Calculated properties

Task: estimate the EAM (force field) result for Cu5Ag4 (P3m1, no. 156).
Answer: arithmetic mean of the Voigt and Reuss shear moduli 30.83 GPa, Young's modulus (Voigt–Reuss–Hill average) 84.67 GPa, C11 161.4 GPa, C12 86.29 GPa, C13 81.49 GPa and C33 180.1 GPa

Task: estimate the Stillinger-Weber (force field) result for Cd3Hg3S2Se4 (P1).
Answer: arithmetic mean of the Voigt and Reuss shear moduli 26.87 GPa, Young's modulus (Voigt–Reuss–Hill average) 69.49 GPa, ω_max(Γ) of the simulation cell 352.2 cm-1, mixing enthalpy with respect to Cc Cd3SSe2 and Cc Hg3SSe2 1.444 meV per atom, Poisson's ratio from the Hill-averaged bulk and shear moduli 0.293 and isotropic aggregate VP 3.679 km/s

Task: estimate the PET-OMat-S (machine-learned potential) result for CdZnHgMgS4 (Cm, no. 8).
Answer: arithmetic mean of the Voigt and Reuss shear moduli 20.85 GPa, Young's modulus (Voigt–Reuss–Hill average) 55.62 GPa, ω_max(Γ) of the simulation cell 342.1 cm-1, mixing enthalpy with respect to Cm Hg2ZnCdS4 and Cm Mg2ZnCdS4 -3.284 meV per atom, Poisson's ratio from the Hill-averaged bulk and shear moduli 0.334 and isotropic aggregate VP 4.263 km/s

Task: estimate the SevenNet-0 (machine-learned potential) result for HfNbTi2C4 (Cm).
Answer: arithmetic mean of the Voigt and Reuss shear moduli 138.0 GPa, Young's modulus (Voigt–Reuss–Hill average) 352.1 GPa, Poisson's ratio from the Hill-averaged bulk and shear moduli 0.275, isotropic aggregate VP 7.590 km/s, transverse elastic wave velocity in the polycrystal 4.225 km/s and θD from elastic constants 627.1 K

Q: What does SevenNet-0 (machine-learned potential) give for SnHgAg2S2Se2 (Fmm2, no. 42)?
A: The arithmetic mean of the Voigt and Reuss shear moduli is 4.82 GPa, the Young's modulus (Voigt–Reuss–Hill average) is 13.92 GPa and the Poisson's ratio from the Hill-averaged bulk and shear moduli is 0.446.

Q: What does SevenNet-l3i5 (machine-learned potential) give for HgZn3BeTe5 (P1, no. 1)?
A: The arithmetic mean of the Voigt and Reuss shear moduli is 18.96 GPa, the Young's modulus (Voigt–Reuss–Hill average) is 49.81 GPa, the ω_max(Γ) of the simulation cell is 365.2 cm-1, the mixing enthalpy with respect to I-4 BeZn4Te5 and I-4 BeHg4Te5 is 4.268 meV per atom, the Poisson's ratio from the Hill-averaged bulk and shear moduli is 0.314 and the isotropic aggregate VP is 3.446 km/s.

Task: estimate the MEAM (force field) result for PtFe3 (I4/mmm, no. 139).
Answer: arithmetic mean of the Voigt and Reuss shear moduli 55.38 GPa, Young's modulus (Voigt–Reuss–Hill average) 152.2 GPa, C11 237.9 GPa, C12 187.4 GPa, C13 183.4 GPa and C33 235.8 GPa

Q: What does PET-OMat-S+D3(BJ) (machine-learned potential) give for Ga3In4As4Sb3 (R3m, no. 160)?
A: The arithmetic mean of the Voigt and Reuss shear moduli is 23.78 GPa, the Young's modulus (Voigt–Reuss–Hill average) is 61.60 GPa, the C11 is 83.84 GPa, the C12 is 32.66 GPa, the C13 is 30.14 GPa and the C33 is 99.19 GPa.

Q: What does SevenNet-0 (machine-learned potential) give for AgNa3Te4O14 (C2/m, no. 12)?
A: The arithmetic mean of the Voigt and Reuss shear moduli is 58.91 GPa, the Young's modulus (Voigt–Reuss–Hill average) is 145.6 GPa, the ω_max(Γ) of the simulation cell is 731.0 cm-1, the mixing enthalpy with respect to Imma Ag2Te2O7 and Imma Na2Te2O7 is -7.062 meV per atom, the Poisson's ratio from the Hill-averaged bulk and shear moduli is 0.236 and the isotropic aggregate VP is 5.700 km/s.

Task: estimate the MACE-MPA-0 (machine-learned potential) result for La2MnRh4B4 (C2/m).
Answer: arithmetic mean of the Voigt and Reuss shear moduli 66.37 GPa, Young's modulus (Voigt–Reuss–Hill average) 175.2 GPa, ω_max(Γ) of the simulation cell 647.1 cm-1, mixing enthalpy with respect to Fmmm La2Mn5B4 and Fmmm La2Rh5B4 33.2 meV per atom, Poisson's ratio from the Hill-averaged bulk and shear moduli 0.320 and isotropic aggregate VP 5.513 km/s

Task: estimate the PET-OMat-S (machine-learned potential) result for GaCoGe (F-43m, no. 216).
Answer: arithmetic mean of the Voigt and Reuss shear moduli 37.35 GPa, Young's modulus (Voigt–Reuss–Hill average) 100.9 GPa, C11 155.9 GPa, C12 91.36 GPa, C44 41.16 GPa and Poisson's ratio from the Hill-averaged bulk and shear moduli 0.351

Q: What does SevenNet-l3i5 (machine-learned potential) give for Ni3V (P63/mmc, no. 194)?
A: The arithmetic mean of the Voigt and Reuss shear moduli is 49.73 GPa, the Young's modulus (Voigt–Reuss–Hill average) is 137.9 GPa, the C11 is 290.7 GPa, the C12 is 183.5 GPa, the C13 is 148.7 GPa and the C33 is 276.5 GPa.

Q: What does MACE-MPA-0 (machine-learned potential) give for Cu4Ag5 (I4/mmm, no. 139)?
A: The arithmetic mean of the Voigt and Reuss shear moduli is 27.52 GPa, the Young's modulus (Voigt–Reuss–Hill average) is 75.25 GPa, the C11 is 122.5 GPa, the C12 is 68.90 GPa, the C13 is 90.61 GPa and the C33 is 105.8 GPa.

Q: What does PET-OMat-S (machine-learned potential) give for AlTaTi (P63/mmc, no. 194)?
A: The arithmetic mean of the Voigt and Reuss shear moduli is 72.34 GPa, the Young's modulus (Voigt–Reuss–Hill average) is 185.2 GPa, the C11 is 245.3 GPa, the C12 is 111.0 GPa, the C13 is 63.19 GPa and the C33 is 296.1 GPa.

Q: What does PET-MAD-S 1.6 (machine-learned potential) give for Ga4Au3CuSc4 (Pm, no. 6)?
A: The arithmetic mean of the Voigt and Reuss shear moduli is 38.99 GPa, the Young's modulus (Voigt–Reuss–Hill average) is 103.0 GPa, the ω_max(Γ) of the simulation cell is 250.1 cm-1, the mixing enthalpy with respect to Pnma ScCuGa and Pnma ScAuGa is 3.08 meV per atom, the Poisson's ratio from the Hill-averaged bulk and shear moduli is 0.320 and the isotropic aggregate VP is 4.129 km/s.

Task: estimate the MACE-MPA-0 (machine-learned potential) result for TiTaAlN (P-6m2).
Answer: arithmetic mean of the Voigt and Reuss shear moduli 112.0 GPa, Young's modulus (Voigt–Reuss–Hill average) 283.9 GPa, C11 338.2 GPa, C12 141.5 GPa, C13 129.1 GPa and C33 356.6 GPa